DFT results

With DFT-r2SCAN, we obtain for Ni2CoY3 [P4/mmm, #123] a logarithmic volume derivative of the magnetic moment of 1.30 and a bulk modulus of 83.8 GPa.